Pt2Se3 (space group R-3m), (0001) surface, slab: large
functional: DFT (r2SCAN)
r2SCAN-calculated adsorption energy E$_{ads}$ for OCH$_{3}$: 1.71 eV